Sc₂SbAsO₆ (R3m) (+0.8% biaxial strain in the (10-10) plane) was studied in r2SCAN-L, where its average volume per atom equals 14.8 Å3/atom.

Within GGA-PBEsol, LaScCu₂O₄ (P-3m1) (remark: without LO-TO splitting) is found to have a highest Γ-point phonon frequency of 718 cm⁻¹.

HfSe₃ (P2₁/m) was studied in rVV10, where its lowest optical phonon frequency at Γ (imaginary shown as negative) equals 43.02 cm⁻¹.

Within r²SCAN, Cd3BeSeTe3 (Pmm2) (on the lattice of Hg3BeSeTe3) (remark: without LO-TO splitting) is found to have a highest Γ-point phonon frequency of 430 cm⁻¹.